Calculated properties

* Rh2O3(II)-type gallium sesquioxide: r2SCAN meta-GGA electronic permittivity by r2SCAN 4.21; vs experimental value: Ga2O3 (C2/m): electronic permittivity 3.61
* baria [F4̄3m, #216]: r2SCAN meta-GGA electronic permittivity by r2SCAN 3.54; vs experimental value: BaO (Fm-3m): electronic permittivity 3.9 (from n squared)
* chalcopyrite lithium gallium ditelluride: r2SCAN meta-GGA electronic permittivity by r2SCAN 6.60
* scheelite-type yttrium orthoarsenate [I4₁/a, #88]: r2SCAN meta-GGA electronic permittivity by r2SCAN 3.69
* InPaO4 [P2/c]: r2SCAN meta-GGA electronic permittivity by r2SCAN 5.15
* SrZrO3 [Pnma]: r2SCAN meta-GGA electronic permittivity by r2SCAN 4.25
* Ba₂RhNbO₆ [Fm3̄m, #225]: r2SCAN meta-GGA electronic permittivity by r2SCAN 6.55
* MgZn2O3 [Immm]: r2SCAN meta-GGA electronic permittivity by r2SCAN 4.10
* Tl₂Hg₃Te₄ [C2/c, #15]: r2SCAN meta-GGA electronic permittivity by r2SCAN 13.09
* HP-Bi2O3 [P31c]: r2SCAN meta-GGA electronic permittivity by r2SCAN 6.38
* Ag₄O(NO₃)₂ [P4̄n2, #118]: r2SCAN meta-GGA electronic permittivity by r2SCAN 3.45
* Ba₂(C₂O₄)(O₂) [C2/m, #12]: r2SCAN meta-GGA electronic permittivity by r2SCAN 2.78
* BiNbO4 [Cc]: r2SCAN meta-GGA electronic permittivity by r2SCAN 4.40
* MgGeO3 [C2221]: r2SCAN meta-GGA electronic permittivity by r2SCAN 2.68
* β-LiUO2(AsO4) [P-1]: r2SCAN meta-GGA electronic permittivity by r2SCAN 3.23
* Ba₃Sm₄O₉ [R3, #146]: r2SCAN meta-GGA electronic permittivity by r2SCAN 3.97